First-principles data

| formula | space group | system | method | d_min(Ru–Zn), q = +2 [Å] | d_min(Ru–Zn), q = +1 [Å] | d_min(Ru–Zn), q = 0 [Å] |
|---|---|---|---|---|---|---|
| MgZn3Se4 | P-43m | interstitial Ru atom, ordered phase of the alloy | DFT-r2SCAN | 2.70 | 2.62 | 2.55 |